| Compound | System | Functional | Remark | C_Q (e²qQ/h) of ⁶⁷Zn [MHz] |
|---|---|---|---|---|
| InGaZnO$_{4}$ in the amorphous state | Zn atom (bonded to 4 O; 3.87 Å from the defect) at an O vacancy holding one H (charge -1; as H on metal; the missing O was bonded to 1 In and 2 Ga; nearest metals Ga at 1.5 Å, Zn at 1.6 Å, Zn at 2.3 Å, Ga at 2.5 Å and Ga at 3.0 Å) | HSE06 on r2SCAN geometries | such values missed their lab check; a learned potential made the glass; metals trap two of the electrons, and in HSE06 such forms are almost never as stable as charge +1; the sign means little, as η is near 1 | 20.1 |